{"formula": "Nb2WMo2", "sg": "R-3m", "xc": "GGA-PBEsol", "unit-cell edge length a [angstrom]": 4.507, "lattice parameter c [angstrom]": 13.80, "crystal density [g/cm^3]": 11.52, "average nearest-neighbour interatomic distance [angstrom]": 2.735, "min. internuclear distance [angstrom]": 2.723}
{"formula": "MgCd3S3Se", "sg": "R3m", "xc": "GGA-PBE", "unit-cell edge length a [angstrom]": 4.203, "lattice parameter c [angstrom]": 41.08}
{"formula": "NaScSTe", "sg": "R3m", "xc": "PET-OMAD-S (machine-learned potential)", "second-order elastic constant C44 [GPa]": 22.64, "νH": 0.245, "speed of sound (longitudinal, polycrystalline) [km s⁻¹]": 4.414, "S-wave velocity of the polycrystalline material [km s⁻¹]": 2.566, "ΘD (elastic) [K]": 295.9}
{"formula": "YGa2", "case": "(11-20) film, ca. 13 Å thick", "xc": "r²SCAN", "workfunction [eV]": 4.42}